First-principles data

We ran r²SCAN on Sr2Sc2O5 (space group Pbcm) and found that its net magnetic moment μ is 0.00 μB/atom.
When NiMn₅Si₆ (space group P2₁, No. 4) is calculated with r²SCAN, the largest local moment is 2.21 μB, the magnetization is 0.00 T, the unsigned degree of spin polarisation at EF is 0.00 % and the energy change from FM to the most stable non-FM ordering is -7 meV per magnetic atom.
When ZrP₂S₆ (space group C2/m, No. 12) is calculated with diffusion Monte Carlo on cohesion (with LDA's fixed nodes), the DMC cohesive energy is 4.00 eV/atom.
When Fe₂O₅P (space group C2/c, No. 15) is calculated with r²SCAN+U, the net magnetic moment μ is 0.00 μB/atom.
When Sc₂S₅ (space group Cc, No. 9) is calculated with r²SCAN+rVV10, the density ρ is 2.78 g/cm3, the E_compound − E_competing phases is 201 meV per atom and the cohesive energy is 4.78 eV/atom.
When GaMnB (space group Cmcm, No. 63) is calculated with r²SCAN, the density ρ is 6.86 g/cm3, the E_compound − E_competing phases is 157 meV per atom, the cohesive energy is 4.24 eV/atom and the electronic DOS g(EF) is 0.27 per eV per atom.
When Cr2SnBi4 (space group P-3m1) is calculated with r²SCAN+rVV10, the largest local moment is 3.15 μB, the magnetization is 0.00 T and the unsigned degree of spin polarisation at EF is 0.00 %.
When the (0 1 0) Al₂BeGeN₄ surface (space group Pc, No. 7) is calculated with r²SCAN, the surface energy γ is 1.80 J/m2.
When CaSrSi₂F₁₂ (space group P-42m, No. 111) is calculated with G0W0 with the Bethe-Salpeter equation (from r²SCAN), the calculated optical energy gap from BSE on top of G0W0 is 11.24 eV, the lowest G₀W₀-BSE excitation energy at Q = 0 is 11.24 eV and the calculated Eb of the optical-gap exciton is 1.33 eV.
When Sn₂Al₂BeN₄ (space group Pmc2₁, No. 26) is calculated with r²SCAN+rVV10, the formation energy is -0.93 eV/atom.
We ran GGA-PBEsol on the (1 1 1) CdPd₂Ni surface (space group P4/mmm, No. 123) and found that its workfunction is 4.84 eV.
When Sr2Co2ScN3 (space group P2/m) is calculated with r²SCAN, the volume per atom is 16.1 Å3/atom.